{"compound": "LaAs₃S₆", "space_group": "P2₁/m", "method": "r2SCAN+rVV10", "electrons per atom (filled shells, La 5d)": 1.9, "electrons per atom (filled shells, La 4f)": 0.2, "band centre from the valence band top (filled shells, La 4f) [eV]": -1.69, "electrons per atom (filled shells, As 4s)": 1.9, "band centre from the valence band top (filled shells, As 4s) [eV]": -10.12, "electrons per atom (filled shells, As 4p)": 2.6}
{"compound": "MnCu₂AsO₆", "space_group": "P1", "method": "r2SCAN+U", "electrons per atom (filled shells, Cu 3d)": 9.2, "band centre from the valence band top (filled shells, Cu 3d) [eV]": -3.58, "electrons per atom (filled shells, Mn 3d)": 4.9, "band centre from the valence band top (filled shells, Mn 3d) [eV]": -3.71, "electrons per atom (filled shells, As 4s)": 0.7, "band centre from the valence band top (filled shells, As 4s) [eV]": -10.19}
{"compound": "InZn₂La₃", "space_group": "P4/mmm", "method": "r2SCAN meta-GGA", "electrons per atom (filled shells, La 5d)": 2.5, "band centre from the Fermi level (filled shells, La 5d) [eV]": -1.55, "electrons per atom (filled shells, La 4f)": 0.1, "band centre from the Fermi level (filled shells, La 4f) [eV]": -0.91, "electrons per atom (filled shells, Zn 3d)": 9.9, "band centre from the Fermi level (filled shells, Zn 3d) [eV]": -7.15}
{"compound": "NbHfTe₄", "space_group": "C2/m", "method": "r2SCAN+rVV10", "electrons per atom (filled shells, Hf 5d)": 3.0, "electrons per atom (filled shells, Nb 4d)": 4.2, "band centre from the Fermi level (filled shells, Nb 4d) [eV]": -2.68, "electrons per atom (filled shells, Te 5s)": 1.8, "band centre from the Fermi level (filled shells, Te 5s) [eV]": -11.39, "electrons per atom (filled shells, Te 5p)": 4.2}
{"compound": "C₆H₆CoNO₃P", "space_group": "P1̄", "method": "r2SCAN+rVV10", "electrons per atom (filled shells, C 2p)": 2.7, "band centre from the valence band top (filled shells, C 2p) [eV]": -5.83, "electrons per atom (filled shells, P 3p)": 1.2, "band centre from the valence band top (filled shells, P 3p) [eV]": -6.55, "electrons per atom (filled shells, O 2p)": 5.1, "band centre from the valence band top (filled shells, O 2p) [eV]": -4.40}
{"compound": "Ca3Ga3Si", "space_group": "C2/m", "method": "r2SCAN meta-GGA", "electrons per atom (filled shells, Ga 4s)": 1.4, "band centre from the Fermi level (filled shells, Ga 4s) [eV]": -6.09, "electrons per atom (filled shells, Ga 4p)": 2.7, "band centre from the Fermi level (filled shells, Ga 4p) [eV]": -2.26, "electrons per atom (filled shells, Si 3p)": 3.2, "band centre from the Fermi level (filled shells, Si 3p) [eV]": -3.39}
{"compound": "Fe14ZnAl", "space_group": "P4/mmm", "method": "r2SCAN meta-GGA", "electrons per atom (filled shells, Fe 3d)": 6.8, "band centre from the Fermi level (filled shells, Fe 3d) [eV]": -2.40, "electrons per atom (filled shells, Zn 3d)": 9.9, "band centre from the Fermi level (filled shells, Zn 3d) [eV]": -7.39, "electrons per atom (filled shells, Al 3p)": 2.8, "band centre from the Fermi level (filled shells, Al 3p) [eV]": -3.66}
{"compound": "Al₃RhLa₂", "space_group": "P6₃/mmc", "method": "r2SCAN meta-GGA", "electrons per atom (filled shells, Al 3p)": 2.1, "band centre from the Fermi level (filled shells, Al 3p) [eV]": -2.61}
{"compound": "Tc₂CdBa₃O₉", "space_group": "P3̄m1", "method": "r2SCAN meta-GGA", "electrons per atom (filled shells, Ba 5p)": 5.9, "band centre from the valence band top (filled shells, Ba 5p) [eV]": -12.04, "electrons per atom (filled shells, Cd 4d)": 9.9, "band centre from the valence band top (filled shells, Cd 4d) [eV]": -7.95, "electrons per atom (filled shells, Tc 4d)": 4.6, "band centre from the valence band top (filled shells, Tc 4d) [eV]": -4.40}
{"compound": "CuIn4", "space_group": "I4/mmm", "method": "r2SCAN meta-GGA", "electrons per atom (filled shells, Cu 3d)": 9.7, "band centre from the Fermi level (filled shells, Cu 3d) [eV]": -3.59, "electrons per atom (filled shells, In 5s)": 1.2, "band centre from the Fermi level (filled shells, In 5s) [eV]": -5.35, "electrons per atom (filled shells, In 5p)": 2.0, "band centre from the Fermi level (filled shells, In 5p) [eV]": -3.16}
{"compound": "RuNiY₆", "space_group": "Pmc2₁", "method": "r2SCAN meta-GGA", "electrons per atom (filled shells, Y 4d)": 2.0, "band centre from the Fermi level (filled shells, Y 4d) [eV]": -1.44, "electrons per atom (filled shells, Ni 3d)": 8.9, "band centre from the Fermi level (filled shells, Ni 3d) [eV]": -2.00, "electrons per atom (filled shells, Ru 4d)": 7.6, "band centre from the Fermi level (filled shells, Ru 4d) [eV]": -2.07}
{"compound": "Al₄InAg₃La₂", "space_group": "P4̄m2", "method": "r2SCAN meta-GGA", "electrons per atom (filled shells, In 5s)": 1.0, "band centre from the Fermi level (filled shells, In 5s) [eV]": -6.34, "electrons per atom (filled shells, In 5p)": 2.3, "band centre from the Fermi level (filled shells, In 5p) [eV]": -3.10, "electrons per atom (filled shells, Al 3p)": 2.3, "band centre from the Fermi level (filled shells, Al 3p) [eV]": -2.52}
{"compound": "BiFrO₃", "space_group": "R3̄", "method": "r2SCAN meta-GGA", "electrons per atom (filled shells, Bi 6s)": 1.0, "band centre from the valence band top (filled shells, Bi 6s) [eV]": -8.18, "electrons per atom (filled shells, Bi 6p)": 1.1, "band centre from the valence band top (filled shells, Bi 6p) [eV]": -3.09, "electrons per atom (filled shells, O 2p)": 5.0, "band centre from the valence band top (filled shells, O 2p) [eV]": -1.26}
{"compound": "ZnCa₂O₃", "space_group": "Immm", "method": "r2SCAN meta-GGA", "electrons per atom (filled shells, Zn 3d)": 10, "band centre from the valence band top (filled shells, Zn 3d) [eV]": -4.63, "electrons per atom (filled shells, O 2p)": 5.4, "band centre from the valence band top (filled shells, O 2p) [eV]": -1.47}
{"compound": "Ga₂IrCa₂", "space_group": "C2/c", "method": "r2SCAN meta-GGA", "electrons per atom (filled shells, Ir 5d)": 8.3, "band centre from the Fermi level (filled shells, Ir 5d) [eV]": -2.37, "electrons per atom (filled shells, Ga 4s)": 1.4, "band centre from the Fermi level (filled shells, Ga 4s) [eV]": -6.41, "electrons per atom (filled shells, Ga 4p)": 2.6, "band centre from the Fermi level (filled shells, Ga 4p) [eV]": -2.49}
{"compound": "Fe₂Cu₂Ge₄O₁₃", "space_group": "P2₁/m", "method": "r2SCAN+U", "electrons per atom (filled shells, Cu 3d)": 9.2, "band centre from the valence band top (filled shells, Cu 3d) [eV]": -2.94, "electrons per atom (filled shells, Fe 3d)": 5.6, "band centre from the valence band top (filled shells, Fe 3d) [eV]": -5.77, "electrons per atom (filled shells, Ge 4s)": 0.5, "band centre from the valence band top (filled shells, Ge 4s) [eV]": -7.56}
{"compound": "SmRhIn2", "space_group": "Cmcm", "method": "r2SCAN meta-GGA", "electrons per atom (filled shells, In 5p)": 2.1, "band centre from the Fermi level (filled shells, In 5p) [eV]": -2.87}
{"compound": "PtIrRh₂La₆", "space_group": "R3", "method": "r2SCAN meta-GGA", "electrons per atom (filled shells, Ir 5d)": 8.0, "band centre from the Fermi level (filled shells, Ir 5d) [eV]": -2.85, "electrons per atom (filled shells, Pt 5d)": 8.9, "band centre from the Fermi level (filled shells, Pt 5d) [eV]": -3.84}
{"compound": "HfCu₂Ca₂S₅", "space_group": "C2/m", "method": "r2SCAN meta-GGA", "electrons per atom (filled shells, Cu 3d)": 9.7, "band centre from the valence band top (filled shells, Cu 3d) [eV]": -2.25, "electrons per atom (filled shells, Hf 5d)": 2.7, "electrons per atom (filled shells, S 3p)": 5.0, "band centre from the valence band top (filled shells, S 3p) [eV]": -3.63}
{"compound": "Fe₆CaGe₆", "space_group": "P6/mmm", "method": "r2SCAN meta-GGA", "electrons per atom (filled shells, Fe 3d)": 6.8, "band centre from the Fermi level (filled shells, Fe 3d) [eV]": -2.85, "electrons per atom (filled shells, Ge 4s)": 1.5, "band centre from the Fermi level (filled shells, Ge 4s) [eV]": -9.19, "electrons per atom (filled shells, Ge 4p)": 3.1, "band centre from the Fermi level (filled shells, Ge 4p) [eV]": -3.88}
{"compound": "C₁₇H₁₃NO₃", "space_group": "P1̄", "method": "r2SCAN+rVV10", "electrons per atom (filled shells, N 2p)": 3.6, "band centre from the valence band top (filled shells, N 2p) [eV]": -3.92}
{"compound": "Li₂MnCrP₂O₈", "space_group": "P2₁/m", "method": "r2SCAN+U", "electrons per atom (filled shells, O 2p)": 5.1, "band centre from the valence band top (filled shells, O 2p) [eV]": -5.80}
{"compound": "Al₈Au₄BaGe", "space_group": "P4mm", "method": "r2SCAN meta-GGA", "electrons per atom (filled shells, Ge 4s)": 1.4, "band centre from the Fermi level (filled shells, Ge 4s) [eV]": -8.59, "electrons per atom (filled shells, Ge 4p)": 3.4, "band centre from the Fermi level (filled shells, Ge 4p) [eV]": -2.95}
{"compound": "KSeH", "space_group": "P2₁/m", "method": "r2SCAN+rVV10", "electrons per atom (filled shells, K 3p)": 6.0, "band centre from the valence band top (filled shells, K 3p) [eV]": -12.92, "electrons per atom (filled shells, H 1s)": 0.8, "band centre from the valence band top (filled shells, H 1s) [eV]": -5.77, "electrons per atom (filled shells, Se 4p)": 4.9, "band centre from the valence band top (filled shells, Se 4p) [eV]": -1.28}